Simulation summary

formula	symmetry	case	functional	result
cubic TiSrO₃	Pm3̄m	+1% strain applied along the [001] axis	rigid-ion Morse (force field)	energy relative to the unstrained structure 0.625 meV atom⁻¹; applied uniaxial stress (σ > 0 for tension) 1.642 GPa
zinc-blende AgI	-	(001) plane strained biaxially by -3%	PET-OMAD-S (machine-learned potential)	energy relative to the unstrained structure 2.756 meV atom⁻¹; mean in-plane normal stress in the tension-positive convention -0.451 GPa
Ni₂PdPt₃Fe₂	Pmm2	-2.4% uniaxial deformation along [001], cell otherwise fixed	MACE-MPA-0 (machine-learned potential)	energy relative to the unstrained structure 7.531 meV atom⁻¹; applied uniaxial stress (σ > 0 for tension) -7.429 GPa
Ni₃Pd₃FeMn	P4̄m2	(100) plane strained biaxially by -0.8%	PET-OMat-S (machine-learned potential)	energy relative to the unstrained structure 0.958 meV atom⁻¹; mean in-plane normal stress in the tension-positive convention -1.508 GPa